{"formula": "LiAgC₂", "sg": "No. 187", "case": "(11-20) surface, film thickness 7.5 Å", "xc": "DFT (LDA)", "E_vac − E_CBM [eV]": 5.96}
{"formula": "ScGaN2", "sg": "C2/m", "case": "(010) surface, 7.7 Å film", "xc": "HSE12s", "remark": "doubtful: the cell's symmetry or starting geometry may have kept it from a lower structure", "E_vac − E_CBM [eV]": 3.18}
{"formula": "Cs₂Pt₂NiSe₄", "sg": "No. 69", "case": "(110) surface, film thickness 5.7 Å", "xc": "DFT (r2SCAN)", "E_vac − E_CBM [eV]": 3.57}
{"formula": "RbIO₂F₂ (rubidium difluoroiodate)", "sg": "No. 29", "case": "(100) surface, film thickness 4.2 Å", "xc": "DFT (PBEsol)", "E_vac − E_CBM [eV]": 2.73}
{"formula": "HfSn2S3Se3", "sg": "R3", "case": "sheet, 1 layer", "xc": "r2SCAN+D3(BJ)", "remark": "doubtful", "E_vac − E_CBM [eV]": 5.58}
{"formula": "SnInSbTe4", "sg": "R3m", "case": "sheet, 2 layers", "xc": "DFT (LDA)", "remark": "doubtful", "E_vac − E_CBM [eV]": 5.26}
{"formula": "Bi₃InSb₂Te₉", "case": "neutral Te monovacancy (site 7 of 9) in a sheet, 30 atoms per supercell", "xc": "DFT (r2SCAN)", "E_vac − E_CBM [eV]": 4.50}
{"formula": "Ag₂AuVS₄", "sg": "No. 121", "case": "(100) surface, film thickness 13.8 Å", "xc": "hybrid DFT (HSE06)", "E_vac − E_CBM [eV]": 5.57}
{"formula": "Ag4TeO5", "sg": "I4/m", "case": "(100) surface, 12.4 Å film", "xc": "hybrid DFT (HSE06)", "remark": "doubtful", "E_vac − E_CBM [eV]": 6.46}
{"formula": "ordered In₀.₂Ga₀.₈P", "sg": "No. 160", "case": "(11-20) surface, film thickness 5.9 Å", "xc": "hybrid DFT (HSE06)", "E_vac − E_CBM [eV]": 4.72}
{"formula": "Ba₂AuSb", "sg": "No. 225", "case": "(110) surface, film thickness 8.6 Å", "xc": "DFT (r2SCAN)", "E_vac − E_CBM [eV]": 2.58}
{"formula": "Al₂PN", "sg": "No. 8", "case": "(010) surface, film thickness 5.2 Å", "xc": "HSE06@PBE", "E_vac − E_CBM [eV]": 3.45}
{"formula": "Sn₄PtS₁₀", "sg": "No. 12", "case": "2D sheet, N = 2 layers", "xc": "HSE06+D3(BJ)", "E_vac − E_CBM [eV]": 4.62}
{"formula": "InAl₄PSb₄", "sg": "No. 82", "case": "(100) surface, film thickness 14.4 Å", "xc": "WC", "E_vac − E_CBM [eV]": 4.29}
{"formula": "Pb2SeTe", "sg": "I41/amd", "case": "(100) surface, 15.7 Å film", "xc": "HISS+SOC", "E_vac − E_CBM [eV]": 4.43}
{"formula": "MnBiSe2Br", "sg": "Pnma", "case": "(001) surface, 12.7 Å film", "xc": "DFT (PBEsol)", "remark": "not the ground state", "E_vac − E_CBM [eV]": 3.96}
{"formula": "SnGeSeTe", "sg": "Cc", "case": "(010) surface, 4.2 Å film", "xc": "DFT (LDA)", "E_vac − E_CBM [eV]": 4.08}
{"formula": "GaAl₃As₃Sb", "sg": "No. 156", "case": "(11-20) surface, film thickness 6.1 Å", "xc": "MS-PBEl", "E_vac − E_CBM [eV]": 4.38}
{"formula": "Mn₂Ga₂Se₅", "sg": "No. 164", "case": "2D sheet, 1-layer-thick film", "xc": "hybrid DFT (HSE06)", "remark": "not the ground state; doubtful", "E_vac − E_CBM [eV]": 3.89}
{"formula": "Ga3B2NP4", "sg": "R3m", "case": "(11-20) surface, 6.9 Å film", "xc": "DFT (PBEsol)", "E_vac − E_CBM [eV]": 4.45}
{"formula": "BiSbSeTe₂", "sg": "No. 8", "case": "2D sheet, 1-layer-thick film", "xc": "PBE0@PBE", "remark": "doubtful", "E_vac − E_CBM [eV]": 4.28}
{"formula": "SnGeBi₄Te₈", "sg": "No. 10", "case": "2D sheet, N = 2 layers", "xc": "r2SCAN+rVV10", "E_vac − E_CBM [eV]": 4.26}
{"formula": "ZnVO₃", "sg": "No. 63", "case": "(010) surface, film thickness 15.2 Å", "xc": "hybrid DFT (HSE06)", "E_vac − E_CBM [eV]": 3.84}
{"formula": "ordered AgTe₀.₅S₀.₅", "sg": "No. 36", "case": "(100) surface, film thickness 4.4 Å", "xc": "hybrid DFT (HSE06)", "E_vac − E_CBM [eV]": 3.48}